First-principles data

EAM (force field) predicts that Co2NiPtCu4 (P4mm) (1 + 1 superlattice) has a Hill shear modulus of 54.84 GPa, a VRH-averaged elastic modulus E of 145.2 GPa, a C11 of 224.3 GPa, a C12 of 67.36 GPa, a C13 of 119.2 GPa and a C33 of 174.7 GPa.
As measured, GaAs (F-43m) has a hole mass of 0.5 m_e (298 K). PBEsol gives gallium(III) arsenide a m_h* (harmonic average over directions) of 0.066 m_0.
AM05 gives Ca₃La₃Pb₂ (R3̄m, #166) (2/2 superlattice) (remark: doubtful: it includes the strain energy of another functional's geometry) a formation energy per atom of -0.4 eV per atom.
r2SCAN+D4 predicts that a free-standing 2D crystal of BiSbTe₃ (remark: doubtful: it includes the strain energy of another functional's geometry) has a formation energy per atom of -0.1 eV per atom.
When NiS (R3m) is measured, the formation enthalpy is -82 kJ/mol (millerite, 298.15 K). LAK predicts that millerite (nickel monosulfide) (R3m, #160) (remark: doubtful: it includes the strain energy of another functional's geometry) has a formation energy per atom of -0.4 eV per atom.
PET-OMAD-S+D3(BJ) (machine-learned potential) gives ordered AlSb₀.₅As₀.₅ (P4̄m2, #115) (1/1 superlattice) a V/N of 25 Å³/atom.
LDA predicts that a free-standing 2D crystal of MoSTe (bilayer, parallel stacking, Te over S) (remark: doubtful) has an ionization energy of 5.9 eV.
LAK predicts that K₂TlInO₂Se₂ (Pmm2, #25) (2/2 superlattice) has an electronic density of states near the Fermi level (within about 0.4 eV) of 0.137 states/eV per atom.